We ran r2SCAN with HSE06 band edges on the Mg/ZnO(0001̄) metal-semiconductor junction (remark: this method failed its lab check) and found that its electron barrier is -0.32 eV and its hole barrier is 2.82 eV.
We ran r2SCAN+rVV10 with HSE06 band edges on Pnma CaSc2O4(001) on P42/mnm SnO2(100) and found that its valence offset (film less substrate) is 1.34 eV and its conduction offset (film less substrate) is 3.68 eV.
When TiC(100) on PtSb(101̄1) is calculated with r2SCAN+rVV10, the work of separation is 2.00 J/m², the shortest distance across is 2.02 Å and the contact potential is -0.46 eV.
We ran HSE06 on In₀.₂₅Ga₀.₇₅N on GaN(0001) with Cu incorporated interstitially at the interface (impurity sheet density 2.85×10¹⁴ cm⁻²) and found that its energy relative to the main interface site (as an interstitial, in the interior of GaN) is 0.44 eV, its energy relative to the main interface site (as an interstitial, in the interface) is 0.00 eV and its energy relative to the main interface site (as an interstitial, in the interior of In0.25Ga0.75N) is -0.05 eV.